Task: estimate the r²SCAN molecular dynamics result for the recoil ejection of F from the surface of MgO(100) slab, bare before O was replaced by 2 F at 5.7 per nm² (kick along the outward normal to the F atom, which has 3 F-Mg bonds to the surface and is outermost, 1.41 nm² cell at 0 K, one trajectory after a recoil of 10.26 eV) (remark: the fragment may still share charge with the slab where its flight was stopped).
Answer: maximum force opposing ejection of the F atom 2.65 eV/Å, outward normal displacement of F at peak force 1.61 Å, ejection angle from the surface normal as the F clears the surface 22 °, lateral kinetic energy of the F atom as it clears the surface 0.43 eV, E_k(slab) when the F gets clear of the surface 0.74 eV and maximum atomic displacement in the slab as the F atom clears the surface 0.40 Å

Q: What does r²SCAN molecular dynamics give for the recoil ejection of F from the surface of rearranged form of fluorinated β-Ga2O3(010), with terminal F and bridging F (kick 25° from the outward normal at a random open azimuth to the F atom, which has 1 F-Ga bond to the surface and is outermost, 1.37 nm² cell at 0 K, one trajectory after a recoil of 6.078 eV)?
A: The maximum force opposing ejection of the F atom is 4.24 eV/Å, the outward normal displacement of F at peak force is 0.48 Å, the ejection angle from the surface normal as the F clears the surface is 48 °, the lateral kinetic energy of the F atom as it clears the surface is 0.38 eV, the E_k(slab) when the F gets clear of the surface is 0.16 eV and the maximum atomic displacement in the slab as the F atom clears the surface is 0.33 Å.